First-principles data

MnCr2TaO8 (space group Cmmm), (100) surface, 9.5 Å film by r²SCAN (remark: not the ground state) -> density of states N(E) averaged over approximately E_F ± 0.2 eV 0.260 states/eV per atom, near-E_F spin polarization 100 %, highest spin magnetic moment among all atomic sites 3.455 μB
WRu₂Al (space group Fm3̄m), (110) surface plane, 10.7 Å thin film by vdW-DF-cx -> density of states N(E) averaged over approximately E_F ± 0.2 eV 0.598 states/eV per atom
La₆AlSb₂ (space group P6̄2m) by HSE -> density of states N(E) averaged over approximately E_F ± 0.2 eV 0.981 states/eV per atom
Ti₂CuH₂ (space group I4/mmm) by HSE -> density of states N(E) averaged over approximately E_F ± 0.2 eV 0.286 states/eV per atom
WPd₃ (space group I4/mmm), (100) surface plane, 5.8 Å thin film by HSE -> density of states N(E) averaged over approximately E_F ± 0.2 eV 0.444 states/eV per atom
TaAlSi (space group P3₂12), (0001) surface plane, 13.5 Å thin film by r²SCAN -> density of states N(E) averaged over approximately E_F ± 0.2 eV 0.464 states/eV per atom
Lu2Au2Sn (space group P42/mnm), (101) surface, 10.5 Å film by GGA-PBEsol (remark: doubtful: this method may have relaxed the cell to another structure than the given one) -> density of states N(E) averaged over approximately E_F ± 0.2 eV 0.537 states/eV per atom
Ag₄Cu (space group P4/mmm) by vdW-DF3-opt1 -> density of states N(E) averaged over approximately E_F ± 0.2 eV 0.284 states/eV per atom